With DFT-r2SCAN, we obtain for Si on C's site next to Si on C's site in 4H-SiC [P63mc] (4H polytype, charge +1, Cs symmetry, local vibrational mode: the highest of 3, in a phonon gap) an angle of the motion from the c axis (for the defect's Si) of 58 degrees.